Formula  Symmetry  System  Method  Remark  Ni-Al bond length (most elongated bond of this type) under a shear strain of 21% [Å]  Ni-Al bond length (most elongated bond of this type) under a shear strain of 24.5% [Å]  Ni-Al bond length (most elongated bond of this type) under a shear strain of 28% [Å]  Ni-Al bond length (most elongated bond of this type) under a shear strain of 31.5% [Å]
NiAl (nickel monoaluminide)  Pm-3m  shear plane (110), shear direction [001], constant isotropic confining pressure 4 GPa, all other stresses relaxed, stress and strain zeroed after pressurization  r2SCAN meta-GGA  past the first instability in r2SCAN  2.784  2.847  2.910  2.973